Computed values

[r²SCAN] La2Rh4AuAs3 (space group P-4m2), neutral antisite lanthanum on the rhodium sublattice (site 2 of 3), 30-atom host supercell (remark: doubtful: the average over energy may be far from the value at the Fermi level itself, and can even change the other way): DOS within ~0.4 eV of E_F = 0.484 states/eV per atom
[HSE06] NbMo2Pt4Al4 (space group Cm) (remark: doubtful: the average over energy may be far from the value at the Fermi level itself, and can even change the other way): DOS within ~0.4 eV of E_F = 0.315 states/eV per atom
[r²SCAN] Ti4Co7Ge6 (space group Im-3m), lithium on the titanium site, 1 in every 8 substituted: DOS within ~0.4 eV of E_F = 0.509 states/eV per atom
[PBEsol] Pd14InSb (space group P4/mmm), neutral palladium vacancy (site 1 of 5), 32-atom host supercell (remark: doubtful: the average over energy may be far from the value at the Fermi level itself, and can even change the other way): DOS within ~0.4 eV of E_F = 1.076 states/eV per atom
[BEEF-vdW] Ba2SrAg2 (space group P4/mbm): DOS within ~0.4 eV of E_F = 0.796 states/eV per atom
[PBEsol] Ta2WVS8 (space group P3m1), neutral tantalum vacancy (site 2 of 2), 36-atom host supercell: DOS within ~0.4 eV of E_F = 0.540 states/eV per atom, largest local magnetic moment (spin contribution) = 0.000 μ_B
[HSEsol] Hf2ZrCo4Si4 (space group Immm): DOS within ~0.4 eV of E_F = 0.419 states/eV per atom
[PBEsol] MAX-phase Cr2AlC: DOS within ~0.4 eV of E_F = 0.843 states/eV per atom
[r²SCAN+D3(BJ)] Ti3GaC (space group Cmmm): DOS within ~0.4 eV of E_F = 0.621 states/eV per atom
[WC] V3CrMn (space group C2/c): DOS within ~0.4 eV of E_F = 0.798 states/eV per atom
[r²SCAN+D4] La7Bi2SbN2 (space group I4/mmm), neutral lanthanum vacancy (site 3 of 3), 24-atom host supercell: DOS within ~0.4 eV of E_F = 0.695 states/eV per atom
[LDA] AlB2-type ZrB2, antimony on the zirconium site, 1 in every 8 substituted: DOS within ~0.4 eV of E_F = 0.165 states/eV per atom